| Compound | Space group | Theory | Result |
|---|---|---|---|
| delafossite CuAlO₂ | R3̄m, No. 166 | DD-r2SCANH with spin-orbit coupling | DD-r2SCANH minimum direct gap minus fundamental gap 0.51 eV |
| tetragonal LiLuO₂ | I4₁/amd, No. 141 | r2SCAN meta-GGA | volume per atom 11.9 Å³/atom |